First-principles data

Within r²SCAN, Ba3Sc2O6 (I4/mmm) is found to have a calculated band gap of 2.41 eV.

YCr2Si2C (P4/mmm) was studied in r²SCAN, where its shear modulus equals 105.7 GPa and its Young's modulus equals 258 GPa.

LiNbO3-type MgSnO3 was studied in r²SCAN, where its bulk modulus equals 176 GPa.

Within r2SCAN+rVV10, ZnVAs2S6 (C2) is found to have a magnetic moment of 0.00 μB/atom.

The (02-21) surface plane of magnesium rhodium silicide (Mg2Rh3Si) (R-3m) was studied in r²SCAN, where its surface energy equals 1.71 J/m2.

zirconium cobalt indium antimonide (Zr4Co2In4Sb) (P2/m) was studied in r²SCAN, where its bulk modulus equals 100 GPa.

Within PBEsol+DMFT at 600 K, iron gallium oxide (FeGa2O4) (Imma) is found to have a magnetic ions' share of the states at the poorer edge of that gap of 0.00 %.

The (110) surface of MgCuAs (P4/nmm) was studied in r²SCAN, where its surface energy equals 0.72 J/m2.

zirconium tin telluride (ZrSnTe4) (Cmc2_1) was studied in r2SCAN+rVV10, where its shear modulus equals 17 GPa and its Young's modulus equals 41 GPa.

Within r²SCAN, the (103) surface plane of triclinic Mn4Al11 is found to have a surface energy of 1.54 J/m2.

Sr4As2O (I4/mmm) was studied in AFQMC on cohesion (with the RPA's size correction), where its cohesive energy by AFQMC equals 3.982 eV per atom and its share of the cohesive energy that comes from correlation equals 38 %.

The (013) surface plane of Gd2Ni2Al intermetallic (Immm) was studied in r²SCAN, where its surface energy equals 1.31 J/m2.

manganese boride (Mn2B3) (Cmcm) was studied in r²SCAN, where its formation energy equals -0.35 eV/atom.

Within r²SCAN, the (310) surface of A15 Nb3Ge (Pm-3n) is found to have a surface energy of 2.16 J/m2.

Mg2Pd5 intermetallic (C2/m) was studied in r²SCAN, where its magnetic moment equals 0.00 μB/atom.

Within r2SCAN+rVV10, SiTeS (P-1) is found to have a volume of 29.9 Å³/atom.